Calculated properties

GFN1-xTB (tight binding) gives anatase TiO2 (+4.5% shear, axes [100] and [001]) an E_strained − E_unstrained of 2.752 meV/atom and a tangential stress of 2.038 GPa.

CHGNet 0.3.0 (machine-learned potential) gives HfZrTi2O8 (No. 12) (-1.5% uniaxial deformation along [001]) an E_strained − E_unstrained of 1.083 meV/atom and a uniaxial stress σ (positive in tension) of -1.924 GPa.

r2SCAN meta-GGA predicts that cubic AlN (No. 216) ((111) biaxial strain, ε_∥ = +2%, ε_⊥ = 0) has an E_strained − E_unstrained of 13.74 meV/atom and an average in-plane normal stress (+ tensile, − compressive) of 10.12 GPa.

SevenNet-l3i5 (machine-learned potential) gives SnSiO4 (No. 65) ((010) biaxial strain, ε = -0.5%) an E_strained − E_unstrained of 1.067 meV/atom and an average in-plane normal stress (+ tensile, − compressive) of -3.412 GPa.